Simulation summary

r²SCAN gives V$_2$C on a c-BN (110) substrate an energy per unit interface area of 4.09 J/m2.
r²SCAN+rVV10 gives a hexagonal BN (0001)/monolayer MoSe$_2$ junction (remark: this method missed its lab check) an out-of-plane high-frequency dielectric constant of the film of 2.73.
r²SCAN predicts that HfZn$_2$ on a 3C-SiC (100) substrate has an energy per unit interface area of 1.61 J/m2.
r²SCAN+rVV10 with dielectric-dependent hybrid r²SCAN band edges predicts that ZnSe (110) on top of InGaP$_2$ (100) [zincblende (110)], lattice match 3 (remark: this method missed its lab check) has a valence-band offset (ZnSe minus InGaP$_2$) of -0.80 eV and a conduction-band offset (ZnSe minus InGaP$_2$) of 0.05 eV.
r²SCAN with HSE06 band edges predicts that a film of crystalline Mo$_3$TiN$_4$ on a-Al$_2$O$_3$, with 7 interfacial O atoms per nm² (remark: a learned potential made the glass; doubtful) has an E$_F$ − E$_v$ at the interface of 2.127 eV.
r²SCAN+rVV10 predicts that a CdZnTe$_2$ (100) [zincblende (110)]/Si$_3$Ge (112) [diamond structure (110)] junction has an interfacial work of separation of 1.22 J/m2, a shortest interatomic distance across the interface of 2.35 Å and an interfacial dipole shift of -0.52 eV.
HSE predicts that arsenic replacing germanium or silicon at the interface between the Ge layer and the Si$_{0.25}$Ge$_{0.75}$(001) substrate (areal density 1.59 × 10¹⁴ cm⁻²) (remark: the alloy is an ordered stand-in) has a segregation energy from bulk Si$_{0.25}$Ge$_{0.75}$ of -0.01 eV, a segregation energy relative to bulk germanium of -0.04 eV and a partition energy ΔE (in Ge − in Si$_{0.25}$Ge$_{0.75}$) of 0.04 eV.
HSE gives Al_Ga substitutional defect at the interface between Pd(001) and GaAs(001) (areal density 1.56 × 10¹⁴ cm⁻²) (remark: an idealized interface; the same calculation in r2SCAN failed its lab check on Si and Ge) a segregation energy from bulk GaAs of -0.22 eV.
r²SCAN with HSE06 band edges predicts that NiAs$_2$ on a 3C-SiC (110) substrate (remark: this method failed its lab check) has an E$_c$ − E$_F$ at the interface of 0.57 eV and an E$_F$ − E$_v$ at the interface of 1.65 eV.
r²SCAN gives largely disordered BaPt on amorphous HfSiO4 with 4.5 O/nm² between them (remark: a learned potential made the glass; this method failed its lab check) a gate electrode EWF of 3.730 eV.
r²SCAN+rVV10 gives a monoclinic Ga$_2$O$_3$ (100)/SrS (100) junction an interfacial work of separation of 0.50 J/m2, a shortest interatomic distance across the interface of 2.60 Å and an interfacial dipole shift of 0.98 eV.
r²SCAN+rVV10 gives a NiSb (10$\bar{1}$1)/LaAsTe (001) junction a shortest interatomic distance across the interface of 2.52 Å and an interfacial dipole shift of 0.57 eV.